gas-phase oxidative addition of SiH2Cl2 to Ir(CH2CHCH2)(CO)3 to form IrH(CH2CHCH2)(SiHCl2)(CO)3; ωB97M-V on a saddle from the learned potential OrbMol-v2 (remark: not checked against measurements; DFT didn't confirm this saddle); transition-state electronic energy relative to the separated reactants (singlet path) 31.4 kJ/mol
gas-phase abstraction Ru(C2H5)Cp(CO)2 + O → Ru(CH3CH)Cp(CO)2 + OH; ωB97M-V on a saddle from the learned potential OrbMol-v2 (remark: not checked against measurements; DFT didn't confirm this saddle); transition-state electronic energy relative to the separated reactants (triplet path, step 2 of 2) -23.2 kJ/mol
reaction of Ti(CH3)Cl3 with Si2Cl6 to form Ti(SiCl3)Cl3 and SiCl3CH3 in the gas phase; r2SCAN-D4 on a saddle from the learned potential OrbMol-v2 (remark: not checked against measurements; DFT didn't confirm this saddle); transition-state electronic energy relative to the separated reactants (singlet path) 190.4 kJ/mol
gas-phase oxidative addition of HCl to Mo(CH2CHCHCH2)2 to form MoH(CH2CHCHCH2)2Cl; PBE0-D3(BJ) on a saddle from the learned potential OrbMol-v2 (remark: not checked against measurements; DFT didn't confirm this saddle); transition-state electronic energy relative to the separated reactants (triplet path) 1.1 kJ/mol
gas-phase oxidative addition of PH3 to W(CO)5 to form WH(PH2)(CO)5; ωB97M-V on a saddle from the learned potential OrbMol-v2 (remark: not checked against measurements; DFT didn't confirm this saddle); transition-state electronic energy relative to the separated reactants (singlet path, step 2 of 2) -38.4 kJ/mol
gas-phase formation of RuCl3I and HCl from RuCl4 and HI by protonolysis; r2SCAN-D4 on a saddle from the learned potential OrbMol-v2 (remark: not checked against measurements; DFT didn't confirm this saddle; a ground state's spin is unsure); transition-state electronic energy relative to the separated reactants (singlet path) 27.6 kJ/mol
the gas-phase insertion B(CH3)3 + SiCl2 → CH3B(CH3)SiCl2CH3; r2SCAN-D4 on a saddle from the learned potential OrbMol-v2 (remark: not checked against measurements; DFT didn't confirm this saddle); transition-state electronic energy relative to the separated reactants (singlet path) -30.7 kJ/mol
gas-phase ligand exchange Mo(CH2CHCH2)Cp(CO)2 + SiH2I2 → MoCpI(CO)2 + SiH2ICH2CHCH2; r2SCAN-D4 on a saddle from the learned potential OrbMol-v2 (remark: not checked against measurements; DFT didn't confirm this saddle); transition-state electronic energy relative to the separated reactants (singlet path) 115.4 kJ/mol